Calculated properties

DFT (r2SCAN) gives a (0 0 1)-oriented surface of CuZn2IrO6 (P21/c, monoclinic) (Zn-terminated, with O beneath) a specific surface energy of 1.21 J/m².